Computed values

Crystal; Space group; Method; Result
In₃GaO₆; Ia-3, #206; r2SCAN meta-GGA; "electron occupation of the 4p subshell per gallium atom 0.8; normalized first moment of the occupied Ga 4p projected density of states about the VBM -3.12 eV; electron occupation of the 2p subshell per oxygen atom 4.9; normalized first moment of the occupied O 2p projected density of states about the VBM -2.07 eV"
Ti₂IrCu; Cmcm, #63; r2SCAN meta-GGA; "electron occupation of the 3d subshell per titanium atom 2.9; centroid of the occupied Ti 3d PDOS (EF = 0) -2.40 eV; electron occupation of the 5d subshell per iridium atom 7.9; centroid of the occupied Ir 5d PDOS (EF = 0) -3.80 eV; electron occupation of the 3d subshell per copper atom 9.7; centroid of the occupied Cu 3d PDOS (EF = 0) -3.43 eV"
Ag₃Cu₂PuO₆; C2/m, #12; r2SCAN+U; "electron occupation of the 4d subshell per silver atom 9.7; normalized first moment of the occupied Ag 4d projected density of states about the VBM -3.54 eV; electron occupation of the 3d subshell per copper atom 9.2; normalized first moment of the occupied Cu 3d projected density of states about the VBM -2.34 eV; electron occupation of the 6d subshell per plutonium atom 1.6; normalized first moment of the occupied Pu 6d projected density of states about the VBM -4.80 eV"
dimethylammonium trichlorocuprate (C₂H₈Cl₃CuN); P-1, #2; r2SCAN+rVV10; "electron occupation of the 2p subshell per nitrogen atom 3.4; normalized first moment of the occupied N 2p projected density of states about the VBM -7.46 eV; electron occupation of the 1s subshell per hydrogen atom 0.6; normalized first moment of the occupied H 1s projected density of states about the VBM -5.61 eV; electron occupation of the 3d subshell per copper atom 9.4; normalized first moment of the occupied Cu 3d projected density of states about the VBM -2.08 eV"
Ba₂CaUO₆; P2₁/c, #14; r2SCAN meta-GGA; "electron occupation of the 5p subshell per barium atom 5.9; normalized first moment of the occupied Ba 5p projected density of states about the VBM -10.73 eV; electron occupation of the 6d subshell per uranium atom 1.8; normalized first moment of the occupied U 6d projected density of states about the VBM -2.75 eV; electron occupation of the 5f subshell per uranium atom 2.5; normalized first moment of the occupied U 5f projected density of states about the VBM -1.61 eV"
Mg₂Al₄Si₅O₁₈; P1, #1; r2SCAN meta-GGA; "electron occupation of the 3p subshell per aluminum atom 0.7; normalized first moment of the occupied Al 3p projected density of states about the VBM -3.69 eV; electron occupation of the 3p subshell per silicon atom 0.9; normalized first moment of the occupied Si 3p projected density of states about the VBM -4.89 eV; electron occupation of the 2p subshell per oxygen atom 5.2; normalized first moment of the occupied O 2p projected density of states about the VBM -3.00 eV"
La₃BSe₆; Cmc2₁, #36; r2SCAN+rVV10; "electron occupation of the 5d subshell per lanthanum atom 1.8; electron occupation of the 4f subshell per lanthanum atom 0.2; normalized first moment of the occupied La 4f projected density of states about the VBM -1.16 eV; electron occupation of the 2p subshell per boron atom 2.3; electron occupation of the 4p subshell per selenium atom 4.5; normalized first moment of the occupied Se 4p projected density of states about the VBM -1.98 eV"
CmHO; F-43m; r2SCAN meta-GGA; "Cm 6d orbital occupancy per atom 1.4; occupied Cm 6d band center relative to the VBM -3.42 eV; Cm 5f orbital occupancy per atom 7.1; occupied Cm 5f band center relative to the VBM -1.68 eV; electron occupation of the 2p subshell per oxygen atom 4.8; normalized first moment of the occupied O 2p projected density of states about the VBM -3.33 eV"
Y₂Mg₃Ga₂; C2/m, #12; r2SCAN meta-GGA; "electron occupation of the 4d subshell per yttrium atom 2.2; centroid of the occupied Y 4d PDOS (EF = 0) -1.48 eV; electron occupation of the 4s subshell per gallium atom 1.3; centroid of the occupied Ga 4s PDOS (EF = 0) -6.32 eV; electron occupation of the 4p subshell per gallium atom 2.9; centroid of the occupied Ga 4p PDOS (EF = 0) -2.04 eV"
AcZnPa₂N₅; I4/mcm, #140; r2SCAN meta-GGA; "electron occupation of the 6d subshell per protactinium atom 1.8; normalized first moment of the occupied Pa 6d projected density of states about the VBM -3.26 eV; electron occupation of the 5f subshell per protactinium atom 1.5; normalized first moment of the occupied Pa 5f projected density of states about the VBM -1.87 eV; electron occupation of the 2p subshell per nitrogen atom 3.9; normalized first moment of the occupied N 2p projected density of states about the VBM -2.36 eV"
ZnInGa₆; P4/mmm, #123; r2SCAN meta-GGA; "electron occupation of the 3d subshell per zinc atom 10; centroid of the occupied Zn 3d PDOS (EF = 0) -7.79 eV; electron occupation of the 5s subshell per indium atom 1.1; centroid of the occupied In 5s PDOS (EF = 0) -4.75 eV; electron occupation of the 5p subshell per indium atom 1.7; centroid of the occupied In 5p PDOS (EF = 0) -4.70 eV"
Y₄Ni₄Ga; C2/m, #12; r2SCAN meta-GGA; "electron occupation of the 4d subshell per yttrium atom 2.1; centroid of the occupied Y 4d PDOS (EF = 0) -2.04 eV; electron occupation of the 3d subshell per nickel atom 8.9; centroid of the occupied Ni 3d PDOS (EF = 0) -1.96 eV; electron occupation of the 4s subshell per gallium atom 1.2; centroid of the occupied Ga 4s PDOS (EF = 0) -6.98 eV"
Sc2PtGa3; Pmm2; r2SCAN meta-GGA; "electron occupation of the 3d subshell per scandium atom 1.8; centroid of the occupied Sc 3d PDOS (EF = 0) -2.25 eV; electron occupation of the 5d subshell per platinum atom 9.0; centroid of the occupied Pt 5d PDOS (EF = 0) -3.78 eV; electron occupation of the 4s subshell per gallium atom 1.1; centroid of the occupied Ga 4s PDOS (EF = 0) -7.18 eV"
Ba3Rh2Zn4; C2/m; r2SCAN meta-GGA; "electron occupation of the 5p subshell per barium atom 6.0; centroid of the occupied Ba 5p PDOS (EF = 0) -13.89 eV; electron occupation of the 4d subshell per rhodium atom 9.0; centroid of the occupied Rh 4d PDOS (EF = 0) -1.74 eV; electron occupation of the 3d subshell per zinc atom 10; centroid of the occupied Zn 3d PDOS (EF = 0) -7.25 eV"
ScPt₃In₂; Cmmm, #65; r2SCAN meta-GGA; "electron occupation of the 3d subshell per scandium atom 1.8; centroid of the occupied Sc 3d PDOS (EF = 0) -3.18 eV; electron occupation of the 5d subshell per platinum atom 9.0; centroid of the occupied Pt 5d PDOS (EF = 0) -3.69 eV; electron occupation of the 5s subshell per indium atom 1.1; centroid of the occupied In 5s PDOS (EF = 0) -6.93 eV"
TiV(PO4)3; R3c; r2SCAN meta-GGA; "electron occupation of the 3d subshell per titanium atom 1.9; normalized first moment of the occupied Ti 3d projected density of states about the VBM -4.02 eV; electron occupation of the 3d subshell per vanadium atom 2.9; normalized first moment of the occupied V 3d projected density of states about the VBM -4.38 eV; electron occupation of the 3p subshell per phosphorus atom 1.0; normalized first moment of the occupied P 3p projected density of states about the VBM -5.25 eV"
Cu₂InSi; P2₁/m, #11; r2SCAN meta-GGA; "electron occupation of the 3d subshell per copper atom 9.7; centroid of the occupied Cu 3d PDOS (EF = 0) -3.82 eV; electron occupation of the 5s subshell per indium atom 1.3; centroid of the occupied In 5s PDOS (EF = 0) -5.37 eV; electron occupation of the 5p subshell per indium atom 2.1; centroid of the occupied In 5p PDOS (EF = 0) -3.73 eV"
PbReO₄Cl; Pmn2₁, #31; r2SCAN meta-GGA; "electron occupation of the 6s subshell per lead atom 1.9; normalized first moment of the occupied Pb 6s projected density of states about the VBM -5.20 eV; electron occupation of the 6p subshell per lead atom 0.8; normalized first moment of the occupied Pb 6p projected density of states about the VBM -2.68 eV; electron occupation of the 5d subshell per rhenium atom 3.9; normalized first moment of the occupied Re 5d projected density of states about the VBM -4.76 eV"
La2AgScSe5; Cmc21; r2SCAN+rVV10; "electron occupation of the 4p subshell per selenium atom 4.7; normalized first moment of the occupied Se 4p projected density of states about the VBM -3.03 eV"
C12H32N2O9; C2; r2SCAN+rVV10; "electron occupation of the 2p subshell per nitrogen atom 3.9; normalized first moment of the occupied N 2p projected density of states about the VBM -7.00 eV"
Rh₃PdSb₂; Pmc2₁, #26; r2SCAN meta-GGA; "electron occupation of the 5p subshell per antimony atom 3.1; centroid of the occupied Sb 5p PDOS (EF = 0) -4.83 eV"
VCoNiGa; I-4m2; r2SCAN meta-GGA; "electron occupation of the 3d subshell per vanadium atom 4.0; centroid of the occupied V 3d PDOS (EF = 0) -2.30 eV; electron occupation of the 3d subshell per cobalt atom 7.8; centroid of the occupied Co 3d PDOS (EF = 0) -2.69 eV; electron occupation of the 3d subshell per nickel atom 8.8; centroid of the occupied Ni 3d PDOS (EF = 0) -2.99 eV"
sodium nickel carbonophosphate (Na₃Ni(CO₃)(PO₄)); P2₁/m, #11; r2SCAN+U; "electron occupation of the 3d subshell per nickel atom 8.2; normalized first moment of the occupied Ni 3d projected density of states about the VBM -2.24 eV; electron occupation of the 2p subshell per carbon atom 1.4; normalized first moment of the occupied C 2p projected density of states about the VBM -6.16 eV; electron occupation of the 3p subshell per phosphorus atom 1.1; normalized first moment of the occupied P 3p projected density of states about the VBM -5.01 eV"
NdMoO₄Cl; Pbam, #55; r2SCAN meta-GGA; "electron occupation of the 3p subshell per chlorine atom 5.5; normalized first moment of the occupied Cl 3p projected density of states about the VBM -1.19 eV"